PdPtGe2 (P4mm) | LDA | D(EF) 0.161 states/eV per atom | mean Fermi velocity ⟨vF⟩ 9.420 10⁵ m/s
tetragonal PdNiGe₂ (No. 99) | LDA | D(EF) 0.290 states/eV per atom | mean Fermi velocity ⟨vF⟩ 6.512 10⁵ m/s
orthorhombic Pb₂TiVS₆ (No. 25), (001)-plane biaxial strain: +1.6% | LDA | D(EF) 0.340 states/eV per atom | spin polarisation near the Fermi level 74.22 % | maximum site-projected spin moment 0.698 μB | strain-induced change in total energy 1.935 meV atom⁻¹ | direction-averaged in-plane stress σip (positive for tension) 1.028 GPa
cubic FeCoZnSi (No. 216), 6 GPa | r2SCAN | D(EF) 0.618 states/eV per atom | mean Fermi velocity ⟨vF⟩ 3.116 10⁵ m/s | spin polarisation near the Fermi level -65.09 % | maximum site-projected spin moment 2.752 μB
Ba2ZrMnO6 (P4/mmm) | AM05 (remark: not the ground state) | D(EF) 0.169 states/eV per atom | spin polarisation near the Fermi level 99.99 % | maximum site-projected spin moment 2.779 μB
tetragonal YInN₂ (No. 123), (001)-plane biaxial strain: -1% | PBE | D(EF) 0.022 states/eV per atom | strain-induced change in total energy 2.835 meV atom⁻¹ | direction-averaged in-plane stress σip (positive for tension) -3.132 GPa
hexagonal Al (No. 191) | PBE | D(EF) 0.455 states/eV per atom | E − E_fcc 114.9 meV atom⁻¹
monoclinic TaSnTe₄ (No. 10) | LDA | D(EF) 0.447 states/eV per atom
cubic ZrCl (No. 216) | PBEsol | D(EF) 1.469 states/eV per atom
AgNa2N (P4/mmm) | PBEsol | D(EF) 0.268 states/eV per atom | mean Fermi velocity ⟨vF⟩ 2.341 10⁵ m/s
cubic Te (No. 221), (001)-plane biaxial strain: -1.2% | PBE (remark: doubtful) | D(EF) 0.566 states/eV per atom | strain-induced change in total energy 4.149 meV atom⁻¹
monoclinic PdPtGeSi (No. 6) | PBE | D(EF) 0.268 states/eV per atom